First-principles data

| crystal | space group | system | theory | remark | result |
|---|---|---|---|---|---|
| polar Pca2₁ HfO₂ containing Cr on 12.5% of cation sites together with compensating O-site vacancies on 3.12% of O sites | - | fully relaxed, one Hf₂₈Cr₄O₆₂ special quasirandom structure (SQS), single-domain, x_1 along the long axis and x_3 along P, with P referenced to fluorite | r2SCAN | not checked against measurements | elastic constant C11 353 GPa; elastic constant C22 383 GPa; elastic constant C33 392 GPa; elastic constant C23 134 GPa; elastic constant C13 109 GPa; elastic constant C12 141 GPa |
| germanium (100)-(2×1) with a single chlorine on each dimer atom | - | etch step (*Ge)2(*GeCl)GeCl + HCl(g) → (*Ge)(*GeCl)GeCl2 + *GeH (HCl breaking the Ge-Ge back bond), 1.28 nm² supercell | r2SCAN+rVV10 | - | Ge-Cl distance at the transition state (a bond that the reaction forms) 3.02 Å; Ge-H distance at the transition state (a bond that the reaction forms) 1.72 Å; Cl-H distance at the transition state (a bond that the reaction breaks) 1.90 Å; Ge-Ge distance at the transition state (a bond that the reaction breaks) 2.90 Å; lower bound on the transition state's imaginary frequency 423 cm-1 |
| bare monoclinic HfO2(-111) | - | band of the Mo-O stretch of O bonded to two Hf and Mo (one mode per cell) at the reacting site after the step MoO2Cl2 → MoO2Cl* + Cl*, 1.3 nm² cell | PBEsol | not checked against measurements; the product may have lower forms; rough, from few k-points | infrared intensity (per cell, summed over both in-plane directions) 520 km/mol |
| the reaction Ru(cyclo[C(C(CH3)2)CHCHC(CH3)CHCH])* → Ru* + cyclo[C(C(CH3)2)CHCHC(CH3)CHCH]* on Ru(10-11) | - | - | RPBE//rev-vdW-DF2 | - | activation barrier from the adsorbed reactant 1.40 eV |
| gas-phase protolysis Pt(CH3)3Cp + HCl → Pt(CH3)2CpCl + CH4 | - | - | r2SCAN-D4//ωB97X-D3(BJ) | the same calculation in ωB97M-V missed its lab check on transition metals' reaction enthalpies | reaction enthalpy at 298 K -75.8 kJ/mol |
| amorphous In-Ga oxide (In:Ga = 2:1) | - | In atom (bonded to 7 O at 2.07 to 2.46 Å), defect-free, quenched sample 2 | HSE06 on r2SCAN geometries | such values missed their lab check, which had only other elements; a learned potential made the glass | quadrupole coupling C_Q of ¹¹⁵In -303 MHz |
| C11b MoSi2(110) / C11b WSi2(110) junction | - | listed bottom to top, strain ≤ 0.2%, close-packed rows parallel | PBEsol + Landauer transport | the same calculation in r2SCAN missed its lab check on sharp joins of pure metals; an idealized interface; sensitive to the cell, as the crystal has few channels | specific resistance 1.36 fΩ m²; mean electron reflection probability (incident from the lower MoSi2) 9.34 %; mean electron reflection probability (incident from the upper WSi2) 20.4 %; Landauer conductance per area 0.1099 ×10¹⁵ S/m² |
| Al₃Sc (scandium trialuminide) | Pm-3m, no. 221 | substitutional Ga on the Sc site at a superlattice intrinsic stacking fault on the (111) plane, displacement vector 1/3[-1-12] | PBEsol on r2SCAN geometries | not checked against measurements | segregation energy (on the site nearest the fault plane, negative if bound) -0.389 eV |
| amorphous In-Zn-O with In:Zn = 1:3 | - | Zn atom (neighbours O at 1.94, 1.98, 1.99 and 2.08 Å; nearest metal Zn at 2.69 Å), sample 4, generated by quenching, no defect introduced | r2SCAN ΔSCF | not checked against measurements; a learned potential made the glass | core-level Zn 2p binding-energy shift (relative to its element's mean in the defect-free film) -0.14 eV |
| low-density SiO₂ glass | - | one Cl2 molecule, bottleneck geometry for a single cell: centre to nearest atom of the empty glass 2.81 Å, ring composition 10 Si and 10 O, shortest guest–glass separation Cl···O 2.98 Å | transition-state theory on r2SCAN+rVV10 | not checked against measurements; the glass is a bond-switching model; may hold only below about 10^3 Pa; uncertain by an order of magnitude or more; a real film may be far more permeable | log10 of the permeability in mol/(m s Pa) (that cell's, dilute gas, 25 °C) -13.1 |
| YAg₂ | I4/mmm, no. 139 | cell and coordinates from the r²SCAN meta-GGA | r2SCAN + SOC + Boltzmann transport with a constant mean free path | the same calculation in r2SCAN missed its lab check | ordinary weak-field Hall coefficient at 295 K (negative if electron-like) (field along a) -3.03 ×10⁻¹⁰ m³/C; ordinary weak-field Hall coefficient at 295 K (negative if electron-like) (field along c) 3.32 ×10⁻¹⁰ m³/C; ordinary weak-field Hall coefficient at 295 K (negative if electron-like) (averaged over directions) -0.913 ×10⁻¹⁰ m³/C |
| baddeleyite-type TiO2 with 2 Hf for Ti in 8 formula units | - | one quasi-random cell, stress-free, space group P1 | r2SCAN+rVV10 | not checked against measurements; the baddeleyite-type cell's phonons weren't tested | shortest lattice constant 4.868 Å; middle lattice constant 4.948 Å; longest lattice constant 5.086 Å; volume per formula unit 30.21 Å³; largest displacement from an ideal site 0.11 Å |